Computed values

near-interface N dangling bond back-bonded to three Ga for Si3N4 on polar GaN faces, 0.8 Å into the GaN from interface 2, the N face, (000-1), of GaN against Si3N4, total charge 0, reaction: N-H + H′2 → N-H′ + HH′ by HSE06 (remark: one path at one site in one model; an end point may not be fully relaxed; not checked against measurements) => FS energy vs. lone neutral passivated center and H2(g) 0.43 eV